Computed values

[DFT (r2SCAN)] Ni5InAs (P4/mmm): Re(ε) at 633 nm = -8.9, ε2 at 633 nm = 19
[DFT (r2SCAN)] PtAu2Sn8 (C2/m): Re(ε) at 633 nm = -25, ε2 at 633 nm = 28
[DFT (r2SCAN)] Ga3In3Sn8 (Immm): Re(ε) at 633 nm = -35, ε2 at 633 nm = 27
[r2SCAN+rVV10] La4PPtS2 (P2/m): Re(ε) at 633 nm = 2.6, ε2 at 633 nm = 3.4